DFT results

According to r2SCAN+rVV10, P2/c scandium tantalate (010) covered by I4/mmm Ca2ZnN2(001) has a work of interfacial separation of 1.57 J/m^2, a shortest film–substrate distance of 2.18 Å and a potential step due to the interface dipole of -2.09 eV.
At the r2SCAN+rVV10 level, I41/amd ZrSiO4(100) on P42/mnm MgF2(110) shows a work of interfacial separation of 0.771 J/m^2, a shortest film–substrate distance of 2.12 Å and a potential step due to the interface dipole of -0.846 eV.
At the r2SCAN+rVV10 level, Fm-3m HoS(100) on I-42d CuAlTe2(001) (remark: this method failed a lab check: work of separation) shows a work of interfacial separation of 0.877 J/m^2.
At the r2SCAN+rVV10 level, P63/mmc titanium(0001) covered by Fd-3m ZrW2(111) shows a work of interfacial separation of 5.82 J/m^2, a shortest film–substrate distance of 2.65 Å and a ΔΦ (ZrW2 relative to Ti) of 0.517 eV.
According to r2SCAN+rVV10, Pm-3n V3Sn(110) on P4/mbm Nb3Si2(110), fit 2 has a work of interfacial separation of 5.32 J/m^2, a shortest film–substrate distance of 2.39 Å and a ΔΦ (V3Sn relative to Nb3Si2) of -0.772 eV.
At the r2SCAN+rVV10 level, Fm-3m Ag(111) on R-3m CaUO4(01-12) (remark: this method failed a lab check: work of separation) shows a work of interfacial separation of 0.749 J/m^2.
According to r2SCAN+rVV10, F-43m cadmium selenide (110) covered by Pnma nickel germanide (101) (remark: this method failed a lab check: work of separation) has a work of interfacial separation of 1.21 J/m^2.
According to r2SCAN+rVV10, R-3m Ca2PI(10-14) covered by P-3m1 lanthanum oxyselenide (01-11) has a work of interfacial separation of 0.567 J/m^2, a shortest film–substrate distance of 2.26 Å and a potential step due to the interface dipole of -0.181 eV.